Computed values

| compound | system | theory | remark | log10 of the reactive sticking coefficient at 250 °C |
|---|---|---|---|---|
| bare TiN(100) | reaction RuCp2 → C10H9Ru* + H* (by C-H scission, on the surface's metal atoms; RuCp2 = bis(cyclopentadienyl)ruthenium) at a full inhibitor layer of trimethoxy(propyl)silane (bound by Si(nPr)(OMe)3 → SiC5H13O2* + CH3O*; 1.7 per nm²), 1.78 nm² cell, gas at 10 Pa | transition-state theory on optB88-vdW//r2SCAN+rVV10 | not checked against measurements; no saddle was found; the products lie above the transition state; with estimated vibrations | -18.4 |